| Compound | Symmetry | Case | Theory | Remark | Result |
|---|---|---|---|---|---|
| LuNbO4 | P2/c | Cl on O's site, site 4g at 0.25 0.07 0.59, in the growth that favours it most | r2SCAN with HSE06 band edges | further charges may be stable | formation energy at the VBM for charge state +1 -1.49 eV |
| ordered Y2Se0.25S0.75 | R-3m, no. 166 | - | r2SCAN+rVV10 | - | EFG Vzz (Se) 2.14 ×10²¹ V/m²; EFG Vzz (S) 0.75 ×10²¹ V/m²; ηQ(S) 0.72; absolute value of the nuclear quadrupole coupling constant of sulfur 1.25 MHz; frequency of the uppermost S NQR line 0.676 MHz |
| gadolinium digermanate | C2/m, no. 12 | - | r2SCAN + spin-orbit coupling | - | magnetocrystalline anisotropy K 0.37 MJ/m³; magnetic anisotropy ΔE 0.19 meV per magnetic atom |
| Pt3AuZn2 | P4/mmm, no. 123 | - | r²SCAN | - | EFG Vzz (Au) -2.19 ×10²¹ V/m²; ηQ(Au) 0.00; absolute value of the nuclear quadrupole coupling constant of gold 28.9 MHz; frequency of the uppermost Au NQR line 14.5 MHz |
| MnRuO4 | I41md, no. 109 | - | r2SCAN+U | - | total magnetic moment per atom 0.00 μB/atom |
| K2HgSnSe4 | I-42m, no. 121 | - | r2SCAN+rVV10 | - | EFG Vzz (Hg) -10.5 ×10²¹ V/m²; ηQ(Hg) 0.00 |
| VCr3As4 | P2/m, no. 10 | - | r2SCAN + spin-orbit coupling | - | V orbital moment for magnetization along [0.53 0 1] -0.033 μ_B |
| BaPdO3 | P63cm, no. 185 | calculated at 300 K | r²SCAN | - | cutoff frequency for 50% of the phonon heat transport in 100 nm grains 206 1/cm; cutoff frequency for 90% of the phonon heat transport in 100 nm grains 339 1/cm |
| FeTaO4 | C2/m | - | r2SCAN + spin-orbit coupling | - | Fe orbital moment for magnetization along [1 0 −0.89] 0.014 μ_B; Fe orbital moment for magnetization along [0.36 0.17 1] 0.011 μ_B |
| Tl2HfSe3 | P21/m, no. 11 | Se_i center | HSE06 | further charges may be stable | E(0/2-) - E_VBM 0.80 eV; E_CBM - E(0/2-) 0.22 eV |
| CaAgP | P-62m, no. 189 | Ca_i center, growth conditions most conducive to defect formation | r2SCAN with HSE06 band edges | further charges may be stable | E_form (EF at midgap) 4.31 eV |
| Ca5Sn2Bi | I4/mcm, no. 140 | - | r²SCAN | - | total magnetic moment per atom 0.00 μB/atom |
| LaZnGe | I41md | - | r²SCAN | - | ρ × λ (worst axis) 44.4 ×10⁻¹⁶ Ω m² |
| CdZn2O3 | Cc, no. 9 | - | r²SCAN | - | rms displacement of O along the a axis at 298 K 0.095 Å; root-mean-square displacement of oxygen atoms along b at 298 K 0.093 Å; u_rms of O along c at 298 K 0.097 Å |
| Cu2AuAl2 | C2/m | - | r²SCAN | - | absolute value of the nuclear quadrupole coupling constant of gold 163 MHz; frequency of the uppermost Au NQR line 90.3 MHz |
| I-Cu2WS4 | I-42m | Mg on Cu's site | r2SCAN+rVV10 with HSE06 band edges | - | E(0/-) - E_VBM 2.25 eV; E_CBM - E(0/-) 0.08 eV |
| K2NaNiF6 | I4/mmm | - | r2SCAN+U | - | calculated bandgap energy 1.14 eV |
| Tl3HgZn2F9 | P-3m1, no. 164 | - | r²SCAN | - | EFG Vzz (Hg) -4.86 ×10²¹ V/m²; ηQ(Hg) 0.00; absolute value of the nuclear quadrupole coupling constant of mercury 45.5 MHz; frequency of the uppermost Hg NQR line 22.7 MHz |
| GaAl2N3 | Cm, no. 8 | Al_i center | r2SCAN with HSE06 band edges | - | E(3+/+) - E_VBM 2.65 eV; E_CBM - E(3+/+) 2.03 eV; E(+/-) - E_VBM 4.31 eV; E_CBM - E(+/-) 0.38 eV |
| AgPdF6 | P-1, no. 2 | Vac_Pd⁰ center, under palladium-rich conditions | r²SCAN | - | unrelaxed E_form 10.27 eV |
| MnRh2Ir | I-4m2, no. 119 | - | r2SCAN + spin-orbit coupling | - | magnetocrystalline anisotropy K -2.67 MJ/m³; magnetic anisotropy ΔE -0.92 meV per magnetic atom |
| Cr3Rh4Ge | I4/mmm, no. 139 | - | r2SCAN + spin-orbit coupling | - | magnetocrystalline anisotropy K -2.78 MJ/m³; magnetic anisotropy ΔE -0.63 meV per magnetic atom |
| Mg3BiN | Pm-3m, no. 221 | Bi_i center | r2SCAN with HSE06 band edges | further charges may be stable | number of singly occupied orbitals in the +3 charge state 0.00; number of singly occupied orbitals in the +1 charge state 0.00; number of singly occupied orbitals in the 0 charge state 1; number of singly occupied orbitals in the -1 charge state 0.00 |
| IrGeAs | P21/c, no. 14 | 193Ir Mössbauer spectrum | r²SCAN | - | Mössbauer quadrupole splitting of iridium 5.56 mm/s; EFG Vzz (Ir) 33.7 ×10²¹ V/m²; ηQ(Ir) 0.66 |